Calculated properties

wurtzite GaN [P63mc], Ca on Ga's site next to P on N's site
functional: DFT-r2SCAN
remark: Ca_Ga–P_N can rearrange into a lower defect
energy of the lowest-lying structure found with net charge -1 and pair distance 3.23 Å, referenced to the closest pair: -1.13 eV
energy of the lowest-lying structure found with net charge -1 and pair distance 3.73 Å, referenced to the closest pair: -0.72 eV
energy of the lowest-lying structure found with net charge -1 and pair distance 3.74 Å, referenced to the closest pair: -0.61 eV
energy of the lowest-lying structure found with net charge -1 and pair distance 4.54 Å, referenced to the closest pair: -0.42 eV

monoclinic Bi2O2(SO4) [C2/c, #15], (110)-oriented surface, Bi-terminated, with Bi and 5 O beneath, from the bulk band edges
functional: DFT-HSE06
electron affinity (EA): 2.11 eV

orthorhombic CuMgO2 [Cmme, #67], (221)-oriented surface, terminated by half a layer of O, with half a layer of Cu, half a layer of O and Mg2O2 beneath
functional: DFT-r2SCAN
local moment on the copper atoms nearest the surface: 0.41 Bohr magnetons

K3Na2SnP3 [Cmce], Na on Sn's site
functional: DD-RSH-CAM
E(+2/+3) - E_VBM: 0.08 eV
E_CBM - E(+2/+3): 2.18 eV
E(+1/+2) - E_VBM: 0.76 eV
E_CBM - E(+1/+2): 1.50 eV
E(-1/+1) - E_VBM: 0.89 eV
E_CBM - E(-1/+1): 1.37 eV

4H-zinc sulfide, (11-20)-oriented surface, ZnS-terminated, with ZnS beneath
functional: DFT-r2SCAN
average surface stress (f_xx + f_yy)/2 (positive in tension): 0.1 N/m

open-framework silicon (Si24), V_Si defect, site 8f at 0 0.03 0.09
functional: r2SCAN with HSE06 band edges
remark: In silicon so small a cell misses the pairing of the vacancy's bonds, so +1 comes out stable, which it isn't, and in r2SCAN the levels were 0.4 eV off
unpaired-electron count n_unp at a net charge of 0: 0.00
unpaired-electron count n_unp at a net charge of -1: 1

hexagonal AcCl3 (actinium chloride) [P63/m, #176], (10-10)-oriented surface, Cl-terminated, with Cl and Ac beneath
functional: r2SCAN+rVV10
surface energy per unit area: 0.31 J/m^2

tetragonal Dy2Au2In [P4/mbm, #127], (110)-oriented surface, terminated by 2 In, with Dy beneath
functional: DFT-r2SCAN
work function φ: 4.26 eV

monoclinic Sc2O2IBr [C2/m, #12]
functional: r2SCAN+rVV10
calculated E_g (1L): 2.95 eV
calculated minimum direct band gap of the monolayer: 3.09 eV
calculated energy gap of an isolated layer including spin–orbit effects: 2.83 eV

tetragonal Zr2PdH2 [I4/mmm, #139], (101)-oriented surface, terminated by half a layer of Pd, with H beneath
functional: DFT-r2SCAN
out-of-plane displacement of outer palladium atoms (positive away from the slab centre): -0.01 Å

tetragonal CaCu2O4 [I41/a, #88], (110)-oriented surface, terminated by half a layer of Ca, with O beneath
functional: DFT-r2SCAN
mean surface energy γ: 1.48 J/m^2
E_SS − E_V (filled surface states): 0.67 eV
mean direction-averaged surface stress (tensile positive): 1.4 N/m

monoclinic P2N6H10S [P21/c, #14], Cl_S defect
functional: DFT-HSE06
E(-1/+1) - E_VBM: 2.72 eV
E_CBM - E(-1/+1): 2.93 eV

zinc blende gallium arsenide [F-43m, #216], V_As–Si_Ga
functional: DFT-r2SCAN
remark: Si_Ga–v_As can rearrange into a lower defect
metastable E(+1/+2) - E_VBM: 0.42 eV
metastable E(0/+1) - E_VBM: 0.20 eV

4H-silicon carbide, Ga_Si–B_Si
functional: DFT-HSE06
pairing energy (Fermi level at the valence band maximum, > 0 is attractive): 0.47 eV
pairing energy (Fermi level in the middle of the gap, > 0 is attractive): -0.45 eV
pairing energy (Fermi level at the conduction band minimum, > 0 is attractive): -0.45 eV
pairing energy (neutral defects, > 0 is attractive): 0.47 eV

orthorhombic KInBr4 (potassium tetrabromoindate) [Pnna, #52], Sn_In defect, in the growth that favours it most
functional: r2SCAN+rVV10 with HSE06 band edges
defect formation energy at the valence band maximum (q = +1): -1.10 eV
defect formation energy at the valence band maximum (q = 0): 1.14 eV
defect formation energy at the valence band maximum (q = -1): 3.68 eV

monoclinic Nd2Ta2O7Cl2 [C2/m, #12], (40-1)-oriented surface, Cl-terminated, with O beneath, from the bulk band edges
functional: DFT-HSE06
remark: 4f levels left out
electron affinity (EA): 3.40 eV

Ti6Bi2As [P-62m], (11-20) surface, ending in Ti over 2 Ti, Ti and Bi2As
functional: DFT-r2SCAN
work function φ: 3.75 eV

monoclinic Cd3(AsO4)2 (cadmium arsenate) [P21/c, #14], O_i defect
functional: DD-RSH-CAM
E(+1/+2) - E_VBM: 1.39 eV
E_CBM - E(+1/+2): 3.95 eV
E(0/+1) - E_VBM: 2.37 eV
donor ionization energy (0/+1): 2.97 eV
E(-2/0) - E_VBM: 3.85 eV
E_CBM - E(-2/0): 1.49 eV

triclinic Y3NbO7 [P-1, #2], (-112)-oriented surface, O-terminated, with O and O beneath
functional: DFT-r2SCAN
surface energy per unit area: 0.87 J/m^2

tetragonal Hf2NiRuSb2 [I-42d, #122], (001)-oriented surface, Hf2Sb2-terminated, with NiRu beneath, from the bulk band edges
functional: DFT-HSE06
electron affinity (EA): 3.20 eV

orthorhombic In2O3 (indium oxide) [Pbcn, #60], (010)-oriented surface, O-terminated, with 2 O beneath
functional: DFT-r2SCAN
surface energy per unit area: 1.59 J/m^2

VO(PO4) [P4/n], interstitial H
functional: r2SCAN+rVV10 with HSE06 band edges
remark: further charges may be stable
E(0/+1) - E_VBM: 2.13 eV
donor ionization energy (0/+1): 0.98 eV

InAl11O17 [P63/mmc], (0001) surface, ending in half a plane of InO over Al
functional: DFT-r2SCAN
out-of-plane displacement of outer oxygen atoms (positive away from the slab centre): 0.04 Å
out-of-plane displacement of outer indium atoms (positive away from the slab centre): 2.00 Å

chalcopyrite In0.5Al0.5As, (001)-oriented surface, terminated by half a layer of InAl, with 2 As beneath
functional: r2SCAN+rVV10
mean surface energy γ: 1.13 J/m^2
empty surface state depth below E_C: 0.14 eV
mean direction-averaged surface stress (tensile positive): 0.3 N/m